crystal; symmetry; case; method; remark; electronic density of states near the Fermi level (within about 0.4 eV) [states/eV per atom]
trigonal GaB5N4P2; P3m1; -; PBE+D3; -; 0.072
orthorhombic Co2P; -; +2.4% isotropic strain within the (100) plane; WC; doubtful; 0.867
trigonal Hf5Se7Te3; P3m1; +2.25% [11-20]/[0001] shear strain; vdW-DF-cx; -; 0.176
monoclinic W3MoGeSi7; Cm; +2.4% isotropic strain within the (001) plane; r²SCAN+rVV10; -; 0.131